formula; symmetry; case; method; total magnetization of the cell [μ_B]; largest local spin magnetic moment μ_spin [μ_B]
Li2MgMn3O8; R-3m; neutral Mn-on-Li antisite, 28-atom cell; GGA-PBE; 22; 3.670
RbCuO; I4/mmm; N substituting for O, 8.33% N; GGA-PBEsol; 1; 0.319